Computed values

CrNi12Cu3 (P4/mmm) was studied in r2SCAN meta-GGA, where its average volume of chromium atoms by Bader partitioning equals 9.6 Å3, its average volume of nickel atoms by Bader partitioning equals 10.9 Å3 and its average volume of copper atoms by Bader partitioning equals 10.5 Å3.